Simulation summary

Task: estimate the GGA-PBEsol result for an individual S atom on the (211) surface of W.
Answer: shortest distance to an W atom at the transition state of the lowest-barrier hop 2.45 Å, height h at the TS of the most favorable hop, above the top atom of the clean surface 1.11 Å, Bader charge at the saddle point of the lowest-barrier hop -0.86 e and abs(μ_spin) on the adatom (Hirshfeld, easiest-hop saddle) 0.00 μ_B